First-principles data

With HSE06 hybrid DFT, we obtain for a N atom occupying an O lattice site next to a vacancy on the O sublattice in rock-salt MgO (minimum-energy configuration at every charge state) (remark: not checked against measurements) a shift of the defect formation energy on -1.5% hydrostatic volume change, q = -1, Fermi level pinned at the valence band maximum of 108 meV, a shift of the defect formation energy on +1.5% hydrostatic volume change, q = -1, Fermi level pinned at the valence band maximum of -110 meV, a change in defect formation energy at -2% biaxial strain in the (001) plane, most favorable orientation, charge state -1, Fermi level at the VBM of 114 meV, a change in defect formation energy at +2% biaxial strain in the (001) plane, most favorable orientation, charge state -1, Fermi level at the VBM of -251 meV, a ΔE_form (-1% strain, uniaxial stress ∥ [110], q = -1, EF at VBM, most stable orientation) of 7 meV and a ΔE_form (+1% strain, uniaxial stress ∥ [110], q = -1, EF at VBM, most stable orientation) of -96 meV.
With r²SCAN+rVV10, we obtain for a surface Al atom (bonded to F and 3 O; 1.6 Å below the adsorbate-free surface's top heavy atom) beside intact adsorbed AlMe2Cl on a-Al₂O₃ with F coverage of 7.2 nm⁻² (adsorbed at an areal density of 0.90/nm²) (remark: one small patch, and a learned potential made the glass; the surface is metastable, as it has a lower form; a bond of the surface opens) an internuclear distance of the aluminum-fluorine bond of 1.65 angstrom, a minimum bond distance r_min(Al–O) of 1.76 angstrom and a longest Al-O bond distance of 1.85 angstrom.
With ωB97M-V/SMD//B3LYP-D4, we obtain for the second transition state in the aqueous cleavage of the Si-N bond of Si(NHSiH3)(NH2)2-NHSiH3 (a cluster model of silicon nitride) by OH⁻ (3 further explicit waters, etchant at 1 mol/L, associative path; at this point: H transfer) a Si-N WBO (bond to leaving group) of 0.43, an IAO charge on the central Si atom of 1.70 e and a leaving-nitrogen IAO charge of -1.04 e.
With ωB97M-V//ωB97X-D3(BJ), we obtain for gaseous S(NMe2) (name: (dimethylamido)sulfur) (remark: not checked against measurements) an adiabatic electron affinity of 1.16 eV.
With HSE06 on r²SCAN geometries, we obtain for an In atom (neighbours O at 2.09, 2.12, 2.14, 2.25, 2.31 and 2.40 Å; nearest metal Zn at 2.99 Å; 2.75 Å from the defect) at interstitial H (charge 0; as H on metal; nearest metals Zn at 1.7 Å, Zn at 1.9 Å, In at 2.7 Å, Ga at 2.9 Å and Ga at 3.1 Å) in a-InGaZnO₄ model prepared by cooling at 270 K/ps (remark: a learned potential made the glass; the structure isn't a minimum in HSE06; this form is never the stable one in HSE06) a s-channel spin population in the atom's projector augmented-wave sphere of -0.002 electrons, a p spin population ρp inside the atom's PAW sphere of -0.002 electrons and a d contribution to the atomic spin moment inside the PAW sphere of -0.001 electrons.
With HSE06-D3(BJ)//r²SCAN+rVV10, we obtain for the etch reaction CoCl2(s) + 2 HCOOH(g) → Co(HCOO)2(g) + 2 HCl(g) of bulk CoCl2 (space group R-3m) (remark: only r2SCAN+rVV10 has a lab check's verdict) an overall reaction energy per atom removed of 2.76 eV.
With rev-vdW-DF2, we obtain for the Ga_Ni defect 4.0 Å beneath the Ni/Si-terminated (111) surface of NiSi (crystal axes b, a, c in order of increasing length) a Ga height above the topmost atoms of the clean surface of -3.89 angstrom, an off-center displacement of Ga of 0.10 angstrom, a Ga–Si nearest-neighbour distance of 2.44 angstrom, a Ga–Ni nearest-neighbour distance of 2.60 angstrom, a net charge on gallium (Bader partitioning) of 0.16 e and a largest shift in a host atom's position of 0.22 angstrom.
Calculations on the reaction N-H* + RuO4 → N-RuO3(OH)* on AlN(0001), with NH2 on three in four of the top Al atoms and NH3 on the rest (1.00 nm² cell, gas at 10 Pa) with transition-state theory on optB88-vdW//r²SCAN+rVV10 (remark: r2SCAN+rVV10 missed its lab check on sticking probabilities; the polar slab has an unscreened field) yield an Arrhenius parameter Ea for the rate constant from the adsorbed state at 250 °C of 2.03 eV, a log k (base 10, k in s⁻¹) for the surface reaction from the adsorbed state at 250 °C of -7.7, a base-10 logarithm of the reverse rate coefficient in s⁻¹ at 250 °C of 8.0 and a base-10 logarithm of the per-site forward rate in s⁻¹ at 250 °C, assuming no reverse reaction of -14.4.